DFT results

crystal	symmetry	system	theory	remark	result
BaIr$_2$Zn$_2$B	P4/mmm	193Ir Mössbauer effect	r2SCAN	-	quadrupole splitting (QS) at the Ir site -3.82 mm/s; electric field gradient V$_{zz}$ at Ir -23.6 ×10²¹ V/m²; Ir quadrupolar asymmetry parameter η$_Q$ 0.54
AgAlTe$_2$ (110)/Bi$_2$O$_2$S (021) stack	-	-	r2SCAN+rVV10 with HSE06 band edges	this method missed its lab check	conduction band step from the substrate to the film 1.70 eV
HfMnNi$_6$	P6$_3$/mmc	-	r2SCAN + SOC	-	Mn orbital moment for magnetization along the c axis 0.016 Bohr magnetons; m$_{orb}$(Hf) for M ∥ a -0.010 Bohr magnetons; m$_{orb}$(Mn) for M ∥ a 0.016 Bohr magnetons
Na$_2$LuMoO$_4$(PO$_4$)	Ibca	Nb at the Mo position (NbMo), in the growth regime where the defect forms most readily	r2SCAN with HSE06 band edges	-	formation energy (charge +2, Fermi level at VBM) -0.76 eV; formation energy (charge 0, Fermi level at VBM) 2.00 eV; formation energy (charge -1, Fermi level at VBM) 4.10 eV
Tm2Ti2O7	Fd-3m	Mn on Ti's site, in the growth that favours it most	r2SCAN with HSE06 band edges	further charges may be stable	formation energy (charge +3, Fermi level at VBM) -2.07 eV; formation energy (charge +2, Fermi level at VBM) -1.35 eV; formation energy (charge +1, Fermi level at VBM) -0.60 eV; formation energy (charge 0, Fermi level at VBM) 0.04 eV; formation energy (charge -1, Fermi level at VBM) 3.12 eV
CaIrAl6	P4/mmm	-	r2SCAN	-	Ir NQCC (absolute value) 127 MHz; frequency of the uppermost Ir NQR line 63.6 MHz
alpha-Ge$_3$N$_4$	-	native N interstitial (N$_{i}$), chemical potentials set by the host's decomposition products	r2SCAN with HSE06 band edges	further charges may be stable	formation energy (charge +3, Fermi level at VBM) 0.15 eV; formation energy (charge +2, Fermi level at VBM) 1.29 eV
Nb2O2(SO4)3	Pna21	Ni on Nb's site, site 4a at 0.12 0.62 0.05	r2SCAN with HSE06 band edges	-	(2-/-) defect level below the bottom of the conduction band 1.16 eV
CoNiPt2	Pmmm	-	r2SCAN + SOC	-	Ni orbital magnetic moment (spin quantization axis along b) 0.057 Bohr magnetons; Pt orbital magnetic moment (spin quantization axis along b) 0.083 Bohr magnetons; m$_{orb}$(Co) for M ∥ a 0.047 Bohr magnetons; m$_{orb}$(Ni) for M ∥ a 0.039 Bohr magnetons
Sr3WO6	P21/c	O vacancy	DD-RSH-CAM	further charges may be stable; From another starting structure this defect rearranged the whole cell, so a lower form exists, its energies are upper limits, and its levels may be wrong	(0/+) defect level below the bottom of the conduction band 1.26 eV
HP2-SiS$_2$	P2$_1$/c	Mn at the Si position (MnSi), 4e site, x = 0.2, y = 0.13, z = 0.66, in the growth limit that most favours the defect	r2SCAN with HSE06 band edges	further charges may be stable	formation energy (charge +1, Fermi level at VBM) 0.75 eV; formation energy (charge 0, Fermi level at VBM) 1.37 eV
KAuZrTe$_2$Se	P2$_1$/m	-	r2SCAN+rVV10	-	electric field gradient V$_{zz}$ at Au 4.39 ×10²¹ V/m²; Au quadrupolar asymmetry parameter η$_Q$ 0.02
Sc$_2$FePt$_3$Si$_4$	P$\bar{4}$m2	-	r2SCAN + SOC	-	Sc orbital magnetic moment (spin quantization axis along b) -0.006 Bohr magnetons
RbKFe$_2$I$_8$	C2/m	-	r2SCAN+U+rVV10	-	magnitude of the Fe spin magnetic moment with spin-orbit coupling 3.81 Bohr magnetons
SrLaAuSe$_3$	P2$_1$/m	197Au Mössbauer effect	r2SCAN+rVV10	-	quadrupole splitting (QS) at the Au site 2.18 mm/s; electric field gradient V$_{zz}$ at Au 20.2 ×10²¹ V/m²; Au quadrupolar asymmetry parameter η$_Q$ 0.32
C$_{15}$H$_{11}$Br$_2$MnN$_3$	C2/c	-	r2SCAN + SOC	-	Mn orbital moment for magnetization along [3 0 $\bar{2}$] 0.012 Bohr magnetons; Br orbital moment for magnetization along [3 0 $\bar{2}$] 0.002 Bohr magnetons; Mn orbital magnetic moment (spin quantization axis along b) 0.007 Bohr magnetons; Br orbital magnetic moment (spin quantization axis along b) 0.002 Bohr magnetons
NbIrSi	Pnma	-	r2SCAN	-	electric field gradient V$_{zz}$ at Ir 4.49 ×10²¹ V/m²; Ir quadrupolar asymmetry parameter η$_Q$ 0.91
P4mm BaTiO3(100) on I41/amd BaCu2O2(001)	-	-	r2SCAN+rVV10 with HSE06 band edges	-	valence band step from the substrate to the film -0.98 eV; conduction band step from the substrate to the film -0.28 eV
C8H4F3N	P21/c	S on F's site, site 4e at 0.2 0.61 0.25, in equilibrium with the phases into which the crystal would decompose	r2SCAN+rVV10 with HSE06 band edges	-	formation energy (charge +1, Fermi level at VBM) 0.63 eV
Y$_2$OCl$_2$	C2/m	-	r2SCAN+rVV10	-	first-neighbor distance r(Y–O) 2.21 angstrom; first-neighbor distance r(Y–Cl) 2.75 angstrom
Sr$_2$GaRuO$_6$	C2/m	-	r2SCAN + SOC	-	local orbital moment on Ru with [−0.04 1 0.50] as the spin quantisation axis -0.020 Bohr magnetons; local orbital moment on Ru with [0.65 −0.14 1] as the spin quantisation axis -0.018 Bohr magnetons
In$_{0.4375}$Ga$_{0.5625}$P$_{0.3125}$Sb$_{0.6875}$/InP heterostructure, strained to InP (001)	-	-	HSE06 + SOC	-	conduction band step from the first layer to the second layer -0.266 eV; calculated E$_g$(first layer) 0.551 eV
YMgCrS$_4$	Imma	-	r2SCAN + SOC	-	m$_{orb}$(Cr) for M ∥ a -0.017 Bohr magnetons; Cr orbital magnetic moment (spin quantization axis along b) -0.017 Bohr magnetons
Zn3MnSe4	P-43m	-	r2SCAN + SOC	-	Mn orbital moment for magnetization along the c axis 0.020 Bohr magnetons; Se orbital moment for magnetization along the c axis 0.003 Bohr magnetons; m$_{orb}$(Mn) for M ∥ a 0.019 Bohr magnetons; m$_{orb}$(Se) for M ∥ a 0.003 Bohr magnetons